First-principles data

Task: estimate the r²SCAN+U result for trigonal AgMn2Cl6 in P-31m, No. 162.
Answer: nearest neighbours (Mn–Cl) 2.50 Å and nearest neighbours (Ag–Cl) 2.67 Å

Q: What does r2SCAN give for hexagonal Ti6In2Ge in P-62m, No. 189?
A: The quadrupole coupling size (Ge) is 5.91 MHz and the highest NQR line (Ge) is 0.948 MHz.

Task: estimate the r²SCAN+rVV10 result for triclinic C9H16B10O in P-1, No. 2.
Answer: nearest neighbours (C–H) 1.08 Å, nearest neighbours (H–B) 1.18 Å, nearest neighbours (C–O) 1.37 Å, nearest neighbours (C–C) 1.38 Å and nearest neighbours (B–O) 1.41 Å

Task: estimate the r2SCAN result for cubic Fr2KRhF6 in Fm-3m, No. 225.
Answer: field gradient Vzz (Fr) 0.00 ×10²¹ V/m², field gradient Vzz (K) 0.00 ×10²¹ V/m², field gradient Vzz (Rh) 0.00 ×10²¹ V/m², field gradient Vzz (F) 14.0 ×10²¹ V/m² and field gradient's asymmetry (F) 0.00

Q: What does r²SCAN+U give for rhombohedral K3CeCl6 in R-3, No. 148?
A: The site moments (Ce) is 0.99 μB.

Q: What does r2SCAN give for VWB2 in Amm2?
A: The nearest neighbours (B–B) is 1.82 Å, the nearest neighbours (V–B) is 2.26 Å and the nearest neighbours (W–B) is 2.29 Å.

Q: What does r²SCAN+rVV10 give for monoclinic Ba2ZnInN in P2_1/m, No. 11 (remark: metallic, and in good metals electrons carry most of the heat)?
A: The bulk over shear modulus is 2.99, the longitudinal sound speed is 3.05 km/s, the transverse sound speed is 1.47 km/s, the mean sound speed is 1.65 km/s, the Debye temperature is 160 K and the minimum lattice thermal conductivity is 0.35 W/(m K).

Q: What does r²SCAN+rVV10 give for orthorhombic Bi3As in Pmm2, No. 25?
A: The unscreened plasma energy of free electrons is 2.05 eV, the least unscreened plasma energy over polarisations is 1.08 eV, the lowest plasmon is 14.24 eV, the plasmonic quality −ε1/ε2 at 633 nm is 0.18, the sunlight absorbed by an opaque piece is 29 % and the daylight through a 10 nm film is 11 %.

Task: estimate the HSE06 result for KTaBr3Cl3 in R3m.
Answer: calculated band gap 2.91 eV

Q: What does r2SCAN give for monoclinic palladium diphosphide in C2/c, No. 15?
A: The shear modulus is 65.6 GPa, the Young's modulus is 167 GPa, the Poisson ratio is 0.27, the density is 5.52 g/cm³, the hydrostatic bulk modulus is 107 GPa and the universal anisotropy index is 2.2.
As measured, it has a density of 5.631 g/cm³ (NiP2 type, calculated from the unit cell).

Q: What does r²SCAN+rVV10 give for triclinic C6S4I4 in P-1, No. 2?
A: The electron effective mass is 4.10 electron masses.

Task: estimate the r²SCAN+rVV10 result for monoclinic Sc(NH3)(NH2)F2 in P2_1/c, No. 14.
Answer: electrons per atom (filled shells, Sc 3d) 1.1, band centre from the valence band top (filled shells, Sc 3d) -2.45 eV, electrons per atom (filled shells, N 2p) 4.4, band centre from the valence band top (filled shells, N 2p) -3.04 eV, electrons per atom (filled shells, H 1s) 0.4 and band centre from the valence band top (filled shells, H 1s) -5.31 eV

Q: What does r²SCAN+rVV10 give for monoclinic C12H13N3O6 in P2_1, No. 4?
A: The volume is 8.8 Å³ per atom.

Q: What does r2SCAN give for tetragonal Mg2HfAl5 in I4/mmm, No. 139?
A: The colour CIELAB (L*) is 85, the colour CIELAB (a*) is 1, the colour CIELAB (b*) is -1 and the colour CIELAB (C*) is 1.

Task: estimate the r2SCAN result for Ca3Ni4Sn2 in C2/m.
Answer: shear modulus 30.2 GPa, Young's modulus 79.3 GPa, Poisson ratio 0.31, density 5.39 g/cm³, hydrostatic bulk modulus 68.3 GPa and universal anisotropy index 1.2

Task: estimate the r²SCAN+rVV10 result for hexagonal CsK4CuAs2 in P6_3/mmc, No. 194.
Answer: hole mass (in the ab plane) 6.8 m_e and hole mass (along c) 11 m_e

Task: estimate the r²SCAN shifted to the HSE06 gap result for K4Mg2PbSn in Amm2.
Answer: calculated onset above band gap 0.40 eV, onset of direct absorption at 10 per μm 1.31 eV, direct absorption at 589 nm 76 per μm and efficiency of an ideal solar cell 0.5 μm thick by direct absorption 2.2 %

Task: estimate the r2SCAN result for tetragonal Ti2Fe4GaAl in P4/mmm, No. 123.
Answer: density 6.98 g/cm³

Task: estimate the r2SCAN result for tetragonal Mg3Pd2Zn in P4/mmm, No. 123 (remark: metallic, and in good metals electrons carry most of the heat).
Answer: bulk over shear modulus 2.37, longitudinal sound speed 4.65 km/s, transverse sound speed 2.42 km/s, mean sound speed 2.70 km/s, Debye temperature 318 K and minimum lattice thermal conductivity 0.82 W/(m K)

Q: What does r2SCAN give for tetragonal MgRuBi in I4/mmm, No. 139?
A: The interband ε2 (0.5 eV) is 7.1, the interband ε2 (0.75 eV) is 6.2, the interband ε2 (1 eV) is 11, the interband ε2 (1.25 eV) is 17, the interband ε2 (1.5 eV) is 16 and the interband ε2 (2 eV) is 24.

Q: What does r2SCAN give for monoclinic AgGa2O2(AsO4) in C2/c, No. 15?
A: The field gradient Vzz (As) is -1.14 ×10²¹ V/m², the field gradient's asymmetry (As) is 0.58, the quadrupole coupling size (As) is 8.58 MHz and the highest NQR line (As) is 4.53 MHz.

Q: What does r2SCAN give for rhombohedral La2NiIr3 in R-3m, No. 166?
A: The colour CIELAB (L*) is 79, the colour CIELAB (a*) is 4, the colour CIELAB (b*) is 4 and the colour CIELAB (C*) is 6.

Task: estimate the HSE06 result for orthorhombic Sr2ScGeSe5 in Cmc2_1, No. 36.
Answer: calculated band gap 0.00 eV

Task: estimate the r2SCAN result for trigonal LiBiCdF6 in P-31c, No. 163.
Answer: formation energy -2.64 eV per atom